First-principles data

an O vacancy holding one H in amorphous SnO2, mean over sites; DD-PBE0 (remark: a learned potential made the glass; not checked against measurements; in r2SCAN it would probably ionise first at some sites); lowest single-hop barrier from metal-bound H to hydroxyl, charge state +1 0.86 eV; minimum single-hop migration barrier of H among metal sites, q = +1 1.59 eV
a Ge dangling bond (backed by two Si and one Ge) with added O near the interface of SiO2 on relaxed Si0.5Ge0.5(001), 0.9 Å into the Si0.5Ge0.5 from interface 1; HSE06 (remark: one site in one model; the site was built around H, so may be tight; a lower structure may be missing; the passivant also bonds to other atoms; its rebonding leaves an atom further out short of a bond; not checked against measurements); E_bind of O (isolated-atom reference, positive = stable against loss of the atom), same charge +1 with and without the atom 6.50 eV; E_bind of O (isolated-atom reference, positive = stable against loss of the atom), same charge 0 with and without the atom 6.05 eV; E_bind of O (isolated-atom reference, positive = stable against loss of the atom), same charge -1 with and without the atom 5.58 eV; binding energy relative to an isolated O atom (positive if bound) with the Fermi level at the valence band maximum of Si0.5Ge0.5 6.10 eV; oxygen binding energy referenced to the isolated atom (Fermi energy at the center of the Si0.5Ge0.5 bandgap, positive if favorable) 5.89 eV; binding energy relative to an isolated O atom with the Fermi level at the conduction band minimum of Si0.5Ge0.5 (positive = bound) 5.58 eV
W(110)/w-Ga0.67Sc0.33N(0001)/W(110) capacitor in short circuit, 8 cation planes thick, ordered alloy with zigzag chains of the rarer cation, bcc W strained to fit the film, single domain, at the interface that the polarization points away from; r²SCAN+rVV10 (remark: not checked against measurements; an interface reacted); interfacial N–W contact density (N in the film, W in the electrode) 23.5 per nm²; min. contact length (film N to electrode W) 1.95 Å; average N–W contact length (N in the film, W in the electrode) 2.20 Å; interfacial Ga–W contact density (Ga in the film, W in the electrode) 18.8 per nm²; min. contact length (film Ga to electrode W) 2.65 Å; average Ga–W contact length (Ga in the film, W in the electrode) 2.97 Å
amorphous InGaZnO4 with 6.9 OH per nm², band of the Ga-O stretch of O bonded to Ga and Si (one mode per cell) at the reacting site after the step O-Si(SiCl3)Cl2* + H2O → O-Si(SiCl3)Cl(OH)* + HCl (earlier: Si2Cl6 binds at O-H and loses Cl as HCl; SiCl3 = trichlorosilyl), 1.2 nm² cell; PBEsol (remark: one small patch, and a learned potential made the glass; another conformer than in r2SCAN+rVV10; the product may have lower forms); mean bond distance of the stretching bonds 1.802 Å